Simulation summary

When SrMgAg in P-62m is calculated with r2SCAN, the spectral width of the hyperbolic regime is 0.00 eV and the average interband contribution to Im(ε) in the 800–2500 nm range is 33.
When AuLa2Ni4Si3 in P-4m2, no. 115 is calculated with r2SCAN, the elastic stiffness constant C11 is 185 GPa, the elastic stiffness constant C12 is 78.4 GPa, the elastic stiffness constant C13 is 118 GPa, the elastic stiffness constant C33 is 171 GPa, the elastic stiffness constant C44 is 48.5 GPa and the elastic stiffness constant C66 is 22.3 GPa.
When AgAl2 in Pmmn, no. 59 is calculated with r2SCAN, the average atomic basin volume of silver from Bader analysis is 19.8 Å³ and the average atomic basin volume of aluminum from Bader analysis is 14.5 Å³.
We ran r2SCAN on CoTaZn in Cmcm, no. 63 and found that its real part of the dielectric constant at a wavelength of 633 nm is 7.7 and its imaginary dielectric function ε2(633 nm) is 29.